Calculated properties

formula & symmetry & case & method & result \\
\hline
CaMg2F6 & C2/m & - & r2SCAN & shear elastic modulus 35 GPa; tensile modulus 90 GPa \\
HfNF & #14 & - & r2SCAN & net magnetic moment μ 0.00 μB per atom \\
scandium molybdenum oxide Sc$_{2}$MoO$_{6}$ & #150 & - & r2SCAN & volume per atom 11.6 Å³ per atom \\
Ba3MnO5 & I4/mcm & - & r2SCAN+U & shear elastic modulus 36 GPa; tensile modulus 95 GPa \\
cubic VSrO$_{3}$ & #221 & (110)-oriented surface & r2SCAN & specific surface energy 1.31 J/m2 \\
lanthanum zinc oxide La$_{2}$ZnO$_{2}$ & #139 & - & isotropic Eliashberg theory in r2SCAN & isotropic Migdal–Eliashberg critical temperature 3.8 K \\
YRu$_{4}$Sn$_{6}$ intermetallic & #121 & - & r2SCAN & net magnetic moment μ 0.00 μB per atom \\
calcium tin telluride CaSn$_{4}$Te$_{5}$ & #139 & - & Boltzmann equation in r2SCAN+rVV10 & fractional contribution of intermode tunnelling to κ$_{ph}$ at room temperature from the phonon Boltzmann equation in r2SCAN 19.38 %; anisotropy factor κ$_{lat}$(max)/κ$_{lat}$(min) at room temperature from the BTE with the r2SCAN meta-GGA 2.06; lattice thermal conductivity along the least conductive direction at room temperature (BTE, r2SCAN) 0.84 W m⁻¹ K⁻¹; average frequency-normalised phonon linewidth at room temperature (Boltzmann transport, r2SCAN) 6.56 %; r2SCAN BTE lattice thermal conductivity at room temperature, averaged over x, y and z 1.43 W m⁻¹ K⁻¹ \\
ordered CdTe$_{0.8}$S$_{0.2}$ & #156 & - & r2SCAN+rVV10 & volume per atom 32.6 Å³ per atom \\
BaSb$_{2}$O$_{7}$B$_{2}$ & #62 & - & r2SCAN & net magnetic moment μ 0.00 μB per atom \\
TlTi3S6 & P-3m1 & - & r2SCAN & ρ 4.37 g/cm3; energy above the convex hull of competing phases 39 meV atom⁻¹; atomization energy per atom 4.76 eV per atom; electronic DOS g(E$_{F}$) 0.34 per eV per atom \\
thallium holmium telluride TlHo$_{5}$Te$_{4}$ & #87 & - & r2SCAN & E$_{f}$ -1.34 eV per atom \\